Computed values

r2SCAN+rVV10 gives P6<sub>3</sub>/mmc C (0001) on P4/mmm MnPd (110) a work of separation W<sub>sep</sub> of 0.533 J m-2, a minimum interfacial distance of 2.69 Å and a work function of C minus that of MnPd of 0.241 eV. r2SCAN+rVV10 with HSE06 band edges predicts that Fm-3m Cu(110) on I-42d ZnSnSb2(110) (remark: this method failed a lab check: a barrier's change between two metals on one substrate) has a Schottky barrier height for electrons of 0.221 eV and a Schottky barrier height for holes of 0.141 eV. r2SCAN+rVV10 with HSE06 band edges predicts that Pmc2<sub>1</sub> AlInN<sub>2</sub> (010) [wurtzite (10-10)]/P6<sub>3</sub>mc ZnO (10-10) has a valence band offset (AlInN<sub>2</sub> relative to ZnO) of 0.705 eV and a conduction band offset (AlInN<sub>2</sub> relative to ZnO) of 0.698 eV. r2SCAN+rVV10 with HSE06 band edges gives I4<sub>1</sub>/a CaMoO<sub>4</sub> (101)/P6<sub>3</sub>mc ZnO (10-10) a valence band offset (CaMoO<sub>4</sub> relative to ZnO) of -1.16 eV and a conduction band offset (CaMoO<sub>4</sub> relative to ZnO) of 1.13 eV. r2SCAN+rVV10 with HSE06 band edges predicts that monolayer MoTe<sub>2</sub> stacked on monolayer PbI<sub>2</sub> (remark: this method failed a lab check: barrier for holes) has a valence band offset (PbI<sub>2</sub> relative to MoTe<sub>2</sub>) of -1.72 eV. r2SCAN+rVV10 predicts that Pca2<sub>1</sub> HfO<sub>2</sub> (100) on P4<sub>2</sub>/mnm MnF<sub>2</sub> (100) has a work of separation W<sub>sep</sub> of 0.925 J m-2, a minimum interfacial distance of 2.04 Å and an interface dipole of 0.137 eV. r2SCAN+rVV10 with HSE06 band edges gives P4/nmm TaMoN (001) on top of F-43m TbNiSb (110) (remark: this method failed a lab check: a barrier's change between two metals on one substrate; 4f levels left out) a Schottky barrier height for electrons of 0.396 eV and a Schottky barrier height for holes of 0.0512 eV. a dielectric-dependent hybrid with spin–orbit coupling gives AgNbO3/BiAl0.25Sc0.75O3 on SrTiO3(001) a valence band offset (AgNbO<sub>3</sub> relative to BiAl<sub>0.25</sub>Sc<sub>0.75</sub>O<sub>3</sub>) of -0.00180 eV, a calculated E<sub>g</sub>(AgNbO<sub>3</sub>) of 2.18 eV and a calculated E<sub>g</sub>(BiAl<sub>0.25</sub>Sc<sub>0.75</sub>O<sub>3</sub>) of 3.41 eV. r2SCAN+rVV10 gives the PtTe/WSSe monolayer (Se side down) contact a work of separation without relaxation of 0.328 J m-2, a vertical distance between the monolayer and the surface of 3.51 Å, a contact work function of 4.77 eV and a shift of the vacuum level caused by the 2D overlayer of 0.657 eV. r2SCAN+rVV10 predicts that I4/mmm Ba<sub>2</sub>ZnN<sub>2</sub> (001) on R-3m NaInSe<sub>2</sub> (10-14) has a work of separation W<sub>sep</sub> of 0.742 J m-2, a minimum interfacial distance of 3.25 Å and an interface dipole of -2.02 eV. r2SCAN+rVV10 with HSE06 band edges predicts that Fm-3m Pt (111) on top of Imm2 SrSi<sub>6</sub>N<sub>8</sub> (100) (remark: this method failed a lab check: a barrier's change between two metals on one substrate) has a Schottky barrier height for electrons of 2.41 eV and a Schottky barrier height for holes of 2.03 eV. r2SCAN+rVV10 predicts that P-31m CaSb<sub>2</sub>O<sub>6</sub> (10-12) on I-4 Cu<sub>2</sub>ZnSnS<sub>4</sub> (100) has a minimum interfacial distance of 1.93 Å. r2SCAN+rVV10 with HSE06 band edges gives I4<sub>1</sub>/amd BaCu<sub>2</sub>O<sub>2</sub> (001)/Fm-3m CaF<sub>2</sub> (110), fit 2 a valence band offset (BaCu<sub>2</sub>O<sub>2</sub> relative to CaF<sub>2</sub>) of 4.97 eV and a conduction band offset (BaCu<sub>2</sub>O<sub>2</sub> relative to CaF<sub>2</sub>) of -1.94 eV. r2SCAN+rVV10 with HSE06 band edges predicts that I4/mmm Ba<sub>2</sub>HfS<sub>4</sub> (110)/I-42d CuInSe<sub>2</sub> (101) has a valence band offset (Ba<sub>2</sub>HfS<sub>4</sub> relative to CuInSe<sub>2</sub>) of -1.19 eV and a conduction band offset (Ba<sub>2</sub>HfS<sub>4</sub> relative to CuInSe<sub>2</sub>) of -0.313 eV. r2SCAN+rVV10 predicts that Fm-3m Au (111) on Cmce BaSiN<sub>2</sub> (010) has a minimum interfacial distance of 3.31 Å and an interface dipole of 3.38 eV. r2SCAN+rVV10 with HSE06 band edges predicts that P6<sub>3</sub>/mmc InGaO<sub>3</sub> (0001)/I4/mmm Na<sub>2</sub>HgO<sub>2</sub> (001), fit 2 has a valence band offset (InGaO<sub>3</sub> relative to Na<sub>2</sub>HgO<sub>2</sub>) of -2.97 eV and a conduction band offset (InGaO<sub>3</sub> relative to Na<sub>2</sub>HgO<sub>2</sub>) of -2.46 eV. r2SCAN+rVV10 gives Cmcm Y<sub>3</sub>Ge<sub>4</sub> (001) on Pmc2<sub>1</sub> InGaN<sub>2</sub> (100) [wurtzite (11-20)] a minimum interfacial distance of 1.93 Å and an interface dipole of 0.220 eV. r2SCAN+rVV10 with HSE06 band edges gives Pmn21 Cu2HgSiSe4(110) on P63/mmc Zr2N2S(0001) a valence band offset (Cu<sub>2</sub>HgSiSe<sub>4</sub> relative to Zr<sub>2</sub>N<sub>2</sub>S) of 0.495 eV and a conduction band offset (Cu<sub>2</sub>HgSiSe<sub>4</sub> relative to Zr<sub>2</sub>N<sub>2</sub>S) of 0.104 eV. r2SCAN+rVV10 gives P6<sub>3</sub>mc GaN (10-10) on Pmc2<sub>1</sub> AlGaN<sub>2</sub> (010) [wurtzite (10-10)] a work of separation W<sub>sep</sub> of 4.33 J m-2, a minimum interfacial distance of 1.93 Å and an interface dipole of 0.127 eV. r2SCAN+rVV10 gives I4/m Ti<sub>5</sub>Te<sub>4</sub> (110) on P-42<sub>1</sub>m BaSe<sub>3</sub> (001) a minimum interfacial distance of 2.34 Å and an interface dipole of -1.19 eV. r2SCAN+rVV10 with HSE06 band edges predicts that Fd-3m ZnRh<sub>2</sub>O<sub>4</sub> (111)/Pnma BaCO<sub>3</sub> (001) has a valence band offset (ZnRh<sub>2</sub>O<sub>4</sub> relative to BaCO<sub>3</sub>) of 1.57 eV and a conduction band offset (ZnRh<sub>2</sub>O<sub>4</sub> relative to BaCO<sub>3</sub>) of -1.76 eV. r2SCAN+rVV10 gives Pmn2<sub>1</sub> AgCu<sub>2</sub>PS<sub>4</sub> (010) on C2/m As<sub>2</sub>Te<sub>3</sub> (001) a work of separation W<sub>sep</sub> of 0.297 J m-2, a minimum interfacial distance of 2.52 Å and an interface dipole of 0.135 eV. r2SCAN+rVV10 predicts that Pm-3m NiAl (110) on Fm-3m Li<sub>2</sub>Te (111) (remark: this method failed a lab check: work of separation) has a work of separation W<sub>sep</sub> of 0.633 J m-2. HSE06 with spin–orbit coupling gives the interface of AlAs with AlP, coherently strained to (001)-oriented AlAs<sub>0.3125</sub>P<sub>0.6875</sub> a conduction band offset (AlP relative to AlAs) of -0.232 eV, a valence band offset (AlAs relative to AlP) of 0.586 eV, a calculated E<sub>g</sub>(AlAs) of 1.77 eV and a calculated E<sub>g</sub>(AlP) of 2.13 eV.